[r2SCAN meta-GGA] Ba₁₆Zn₈OsW₇O₄₈ [Fm3̄m, #225]: bulk modulus = 142 GPa
[r2SCAN meta-GGA] Ti₅Se [C2/m, #12]: magnetic moment = 0.0 μB per atom
[r2SCAN meta-GGA] LiMgBN₂ (100) surface [I4̄m2, #119]: ionization energy = 5.0 eV
[HSE06 hybrid DFT] Be₇Al₈ReSi₈N₂₄ [P1, #1]: calculated band gap = 1.8 eV
[r2SCAN meta-GGA] Nd₄Zr₃TiO₁₄ [R3̄m, #166] (remark: 4f moments left out): magnetic moment = 0.0 μB per atom
[r2SCAN+rVV10] RuAuSb₆ (001) surface [C2/m, #12]: work function = 4.8 eV
[r2SCAN+rVV10] Zr3Bi2Te [Cmcm]: volume = 24 Å³ per atom
[r2SCAN meta-GGA] Mn₆Fe₇ (0001) surface [R3̄m, #166]: surface energy = 2.1 J/m²